DFT results

PBE+D3(BJ) run on trigonal bismuth vanadium carbide (BiVC2) (P3m1) finished: lattice parameter a = 3.467 Å, c-axis lattice parameter = 11.82 Å
r2SCAN+D3(BJ) run on orthorhombic magnesium gallium antimonide (Mg6GaSb) (Pmm2), point defect Sn_Sb, 1 in 4 (remark: doubtful: it includes the strain energy of another functional's geometry) finished: energy of substitution = 0.06 eV